Formula & Symmetry & Functional & Heat of formation [eV per atom] \\
\hline
monoclinic Pb$_{3}$S$_{6}$U & P2$_{1}$/c, no. 14 & r2SCAN+rVV10 & -0.9 \\
Nd$_5$Tl$_3$ & I4/mcm & r²SCAN & -0.5 \\
NpGa2 & P6/mmm & r²SCAN & -0.5 \\
RbBe2PuCl8 & R-3 & r2SCAN+rVV10 & -2.1 \\
La$_3$NiSn$_2$ & Pnma & r²SCAN & -0.8 \\
CaMg3Ga4 & P4/mmm & r²SCAN & -0.2 \\
NaLuMo2O8 & I-4 & r²SCAN & -2.6 \\
NiIr$_3$Ge$_4$ & Pm & r²SCAN & -0.3 \\
Hf$_2$Fe$_2$CoIrAl$_2$ & P-4m2 & r²SCAN & -0.5 \\
Mg$_2$Ni$_2$In & Immm & r²SCAN & -0.1 \\
Cs$_4$PbGe$_3$Br$_{12}$ & Im-3m & r2SCAN+rVV10 & -1.3 \\
C$_9$H$_9$NNaO$_7$PS & P-1 & r2SCAN+rVV10 & -0.7 \\
Ce$_2$(CN$_2$)N$_2$ & P-3m1 & r²SCAN & -1.2 \\
Tl2U2ZrSe6 & C2/m & r2SCAN+rVV10 & -1.3 \\
ZrTi$_2$Ru & Immm & r²SCAN & -0.4 \\
GdOs$_2$Si$_2$ & I4/mmm & r²SCAN & -0.8 \\
Cs$_3$CuCd$_2$F$_9$ & C2/m & r²SCAN & -2.6 \\
Ag$_2$FeTeO$_6$ & P2$_1$/c & r2SCAN+U & -0.9 \\
BaPtTe & P-6m2 & r2SCAN+rVV10 & -1.3 \\
Ca2MgGa6 & P-3m1 & r²SCAN & -0.4 \\
Sc$_3$NiIn & P6$_3$/mmc & r²SCAN & -0.4 \\
K$_3$Y$_2$AcO$_6$ & C2/m & r²SCAN & -2.9 \\
Ti$_4$C$_2$SbSe & P-6m2 & r²SCAN & -1.0 \\
Sr$_2$PdPt$_3$As$_4$ & P-4m2 & r²SCAN & -0.9 \\